{"formula": "CsRbNa2TiTe4", "sg": "P2, #3", "xc": "HISS", "remark": "doubtful: it includes the strain energy of another functional's geometry", "ΔE_mix vs. C222 Cs2Na2TiTe4 and C222 Rb2Na2TiTe4 [meV atom⁻¹]": -1.830}